* tetragonal YZr4N4 in I4/m: SOGGA11 density of electronic states g(E) within roughly 0.4 eV on either side of the Fermi level 0.351 states/eV per atom
* tetragonal K3Ni2F7 in I4/mmm, point defect Se_F (site 3 of 3), 1 in 14: LDA (remark: not the ground state) total magnetic moment per cell 7 μ_B, maximum spin magnetic moment on a single atom 1.588 μ_B
* La2CrGa6 in Fm-3m, (110) surface, 6.3 Å film: HSE06 (remark: not the ground state) net magnetization 0.48 μ_B/atom
* hexagonal BaPd6Ge4 in P-6m2, point defect V_Ge[0] (10-fold site), 33-atom cell: r²SCAN average nearest-neighbor outward relaxation at the defect site -0.013 Å, maximum change in position of a host atom 0.250 Å
* triclinic Ga13Pb2Al10N25 in P1, middle pair: r²SCAN defect pairing energy (negative when pairing is favourable) -0.156 eV
* hexagonal Nb3Te4 in P6_3/m, point defect Ag_Nb, 1 in 12: r²SCAN unit-cell edge length a 10.88 Å, c-axis lattice parameter 3.730 Å, average distance from the dopant site to its 8 nearest neighbors 2.987 Å, relative change in mean atomic volume 1.899 %
* Fe2AlB2 in P4/mbm, (101) surface, 8.8 Å film: r²SCAN net magnetization 0.60 μ_B/atom
* monoclinic Tl2RuCl2Br4 (1 1 0) in C2/m, 11.3 Å film: GGA-PBEsol specific surface energy 0.06 J m-2
* orthorhombic YFBr2 in Immm: GLLB-SC calculated lowest direct band-gap energy E_dir 6.859 eV
* Cu8Al3 in C2/m: SevenNet-0 (machine-learned potential) isotropic shear modulus μ (Hill approximation) 29.51 GPa, VRH Young's modulus 82.24 GPa, Poisson's ratio ν_H in the Hill approximation 0.393
* orthorhombic BaS2O in Aea2: r²SCAN (remark: doubtful: the cell and its end members may not have kept one structure) mixing energy relative to BaO3 and BaS3 in the Aea2 structure 124.9 meV per atom
* hexagonal Au3Ge in P6_3/mmc: r²SCAN (remark: doubtful: it includes the strain energy of another functional's geometry) enthalpy of formation 0.15 eV per atom
* Zn4SeTe3 in P-43m, Al substituting for Zn, 1 in 16: r²SCAN unit-cell edge length a 6.025 Å, average distance from the dopant site to its 4 nearest neighbors 2.610 Å, relative change in mean atomic volume 1.073 %
* tetragonal LaPd6Bi in P4/mmm, point defect V_La[0], 32-atom cell: GGA-PBEsol density of electronic states g(E) within roughly 0.4 eV on either side of the Fermi level 0.485 states/eV per atom
* TiS2I2, sheet: r²SCAN+D3(BJ) electron affinity 5.05 eV
* tetragonal Nb3Au2 in I4/mmm, point defect Ru_Au, 1 in 10: PET-OMat-S (machine-learned potential) substitution energy E_sub 0.40 eV